First-principles data

crystal	symmetry	case	theory	remark	result
HfZn22	Fd-3m	-	RPBE//rev-vdW-DF2	not checked against measurements	harmonic enthalpy of formation at 298 K -0.038 eV/atom
cubic germanium	Fd-3m, #227	under uniaxial compression along [110], all other stress components relaxed	r2SCAN	-	strain energy (at 0.8% compressive strain) 0.6 meV/atom; strain energy (at 2% compressive strain) 3.9 meV/atom; strain energy (at 4% compressive strain) 16.6 meV/atom; strain energy (at 6% compressive strain) 39.2 meV/atom; strain energy (at 8% compressive strain) 72.8 meV/atom; strain energy (at 10% compressive strain) 117.6 meV/atom
amorphous Al2O3 with 7.2 OH/nm²	-	reaction [C6H6N]* + GaMe3 → Me* + [C6H6N]GaMe2 (GaMe3 = trimethylgallium) at a full inhibitor layer of aniline (bound by aniline + OH* → C6H6N* + H2O; 4.5 per nm²), less one molecule per cell,, in-plane cell area 1.11 nm²	ωB97M-V//r²SCAN+rVV10	not checked against measurements; an unconfirmed saddle; one patch of a glass that a learned potential made; the slab has a lower form	transition-state energy (relative to the separated reactants) 0.24 eV; activation barrier (from the adsorbed state) 1.27 eV
NH2 adsorbed on Al/Ni-terminated NiAl(110)	-	slab cell with a surface area of 0.94 nm²	r²SCAN+rVV10//rev-vdW-DF2	not checked against measurements; the surface itself rearranges; at best metastable in rev-vdW-DF2; may be far too high, as forms that rebuild the surface were set aside	mean formation energy per adsorbate (13.8 per nm², against NH3(g) and H2(g)) 0.02 eV
amorphous TiO2 with 4.1 OH/nm²	-	reaction O-H* + Hf(NMe2)4 → O-Hf(NMe2)3* + HNMe2 (Hf(NMe2)4 = tetrakis(dimethylamido)hafnium), in-plane cell area 1.46 nm², pressure of the gas 10 Pa	transition-state theory on HSE06-D3(BJ)//r²SCAN+rVV10	r2SCAN+rVV10 missed its lab check on sticking probabilities; one patch of a glass that a learned potential made	log10 of the net rate per site in s⁻¹, ignoring competing reactions (150 °C) 4.1; log10 of the net rate per site in s⁻¹, ignoring competing reactions (250 °C) 4.1; log10 of the net rate per site in s⁻¹, ignoring competing reactions (350 °C) 4.0; log10 of the net rate per site in s⁻¹, ignoring competing reactions (450 °C) 4.0
a-InZnO (In:Zn = 2:1)	-	O atom (bonded to 1 In and 3 Zn; 2.45 Å from the defect) at an O vacancy holding two H (charge +2; as one H on metal and a hydroxyl; the missing O was bonded to 2 In and 2 Zn; nearest metals In at 2.0 Å, Zn at 2.1 Å, In at 2.7 Å, Zn at 3.3 Å and Zn at 3.4 Å)	HSE06 on r²SCAN geometries	such values missed their lab check; a learned potential made the glass	quadrupole coupling C_Q of ¹⁷O -2.37 MHz
amorphous InGaZnO4 cooled from the melt at 270 K/ps	-	O atom (neighbours Zn at 2.00 Å (which has 4 O), Ga at 2.00 Å (5 O), In at 2.12 Å (6 O), Zn at 2.22 Å (4 O)), defect-free quenched model 4 in its rearranged, lower-energy state, convolved with a 1 eV broadening function, energy axis calibrated on the observed ZnO peak	LAK with a full core hole on r²SCAN geometries	such values missed their lab check; a learned potential made the glass	onset of the O K-edge absorption (where the cross-section reaches 0.25 Mb) 531.63 eV; centroid of the O K-edge absorption (over 528 to 548 eV) 538.34 eV; peak energy of the O K-edge absorption (1st of 3 peaks) 534.6 eV; peak energy of the O K-edge absorption (2nd of 3 peaks) 538.0 eV; peak energy of the O K-edge absorption (3rd of 3 peaks) 539.5 eV
gaseous InH3(NH3)	-	-	PBE0-D3(BJ)	-	dipole moment 4.67 D; HOMO energy -7.31 eV; calculated HOMO-LUMO gap 6.35 eV; zero-point energy 146.1 kJ/mol; standard entropy at 298 K 302 J/(mol K); harmonic wavenumber of the strongest infrared band 1760 cm-1
reaction Rh(acac)(CO)2* + H* → Rh(CO)2* + Hacac* on Rh(111) precovered with 5.1 H per nm²	-	1.57 nm² cell, Hacac: acetylacetone (enol), acac: acetylacetonate	rev-vdW-DF2	the barrier may be too low, as DFT didn't follow the whole path; DFT didn't follow the whole path	Rh-O distance in the transition state (breaking bond) 3.19 Å; O-H distance in the transition state (forming bond) 0.98 Å; magnitude of the transition state's imaginary frequency (rigid slab) 41 cm-1; net Bader charge on the adsorbate in the transition state -0.50 e; zero-point correction to the forward barrier 0.08 eV
anatase TiO2 with 2 Al for Ti and 2 Ta for Ti in 8 formula units	-	lowest arrangement found, stress-free, space group C222, the ideal anatase cell's axes a ≤ b	PBEsol	the same calculation in r2SCAN+rVV10 missed its lab check	soft-mode frequency along a 216 cm-1; soft-mode frequency along b 216 cm-1; soft-mode frequency along c 359 cm-1; soft-mode share of the ionic permittivity along a 0.27; soft-mode share of the ionic permittivity along b 0.27; soft-mode share of the ionic permittivity along c 0.68
amorphous SiO2 with 4.1 OH/nm²	-	reaction O-[C5H15N2Si]* + MoCl5 → O-MoCl4* + [C5H15N2Si]Cl at a full inhibitor layer of tris(dimethylamino)(methyl)silane (bound by SiMe(NMe2)3 + H* → SiC5H15N2* + C2H7N; 1.4 per nm²), in-plane cell area 1.45 nm²	r²SCAN+rVV10	one patch of a glass that a learned potential made; the slab has a lower form	reacting Si-Cl distance at the transition state 2.23 Å; reacting Mo-O distance at the transition state 2.16 Å; reacting Si-O distance at the transition state 2.18 Å; reacting Mo-Cl distance at the transition state 2.48 Å
C dangling bond back-bonded to three Si atoms near the Al2O3/4H-SiC(0001) interface	-	0.9 Å into the 4H-SiC from interface 2, the C face, (000-1), of 4H-SiC against Al2O3, total charge 0, reaction: C• + H2 → C-H + H	RPBE	one path at one site in one model; the released atom ends up bonded, not free; the products have a lower arrangement; no saddle lies above both ends; the same calculation in HSE06 missed its lab check	reverse barrier 0.33 eV